crystal  method  remark  result
reaction Pt(MeCp)(CH2)(CH3)2* → Pt(MeCp)(CH3)2* + CH2* on Pt(111)  harmonic transition-state theory on rev-vdW-DF2  this method missed its lab check on barriers  log10(k_1/s⁻¹), forward step, T = 200 °C 10.6; log10(k_1/s⁻¹), forward step, T = 300 °C 11.0; log10(k_1/s⁻¹), forward step, T = 400 °C 11.3; log10(k_rev/s⁻¹) at 300 °C, per site at unit coverages 6.4
elementary step CCHCHCC* + * → CHCC* + CHC* on Ru(101̄5)  harmonic transition-state theory on rev-vdW-DF2  this method missed its lab check on barriers  log10(k_1/s⁻¹), forward step, T = 200 °C 2.8; log10(k_1/s⁻¹), forward step, T = 300 °C 4.6; log10(k_1/s⁻¹), forward step, T = 400 °C 5.9; log10(k_rev/s⁻¹) at 300 °C, per site at unit coverages 2.9
reaction RhCp(CO)2* + H* → Rh(CO)2* + CpH* on Si-terminated MnP-type RhSi(011) (axes b < a < c)  harmonic transition-state theory on r2SCAN+rVV10//rev-vdW-DF2  the same calculation in rev-vdW-DF2 missed its lab check on barriers; the path may rise further; a lower path, on which other bonds change too, may exist; only an estimate, as no saddle converged  log10 of the forward rate constant in s⁻¹ at 200 °C, per site at unit coverages 1.6; log10 of the forward rate constant in s⁻¹ at 300 °C, per site at unit coverages 3.4; log10 of the forward rate constant in s⁻¹ at 400 °C, per site at unit coverages 4.8; log10(k_rev/s⁻¹) at 300 °C, per site at unit coverages -8.4
reaction SiF* → F* + Si* on Ni/Si-terminated NiSi(010) (axes b < a < c)  harmonic transition-state theory on rev-vdW-DF2  this method missed its lab check on barriers  log10(k_1/s⁻¹), forward step, T = 200 °C 4.4; log10(k_1/s⁻¹), forward step, T = 300 °C 5.8; log10(k_1/s⁻¹), forward step, T = 400 °C 6.8; log10(k_rev/s⁻¹) at 300 °C, per site at unit coverages 6.1